Simulation summary

DD-PBE0 run on nitrogen substituting for oxygen in amorphous InGaZnO4 generated with a cooling rate of 270 K/ps, O site coordinated by one Ga (1.90 Å), two Zn (1.98, 2.05 Å) and one In (2.19 Å) in the pristine host (remark: a learned potential made the glass; not checked against measurements, and a related check on crystals missed; one site in one model) finished: ΔE_rxn of O vacancy filling (½N2 reference, charge 0 → -1, EF = EC, negative when favored) = -0.76 eV, ΔE_rxn of O vacancy filling (½N2 reference, charge +2 → -1, EF = EC, negative when favored) = -0.59 eV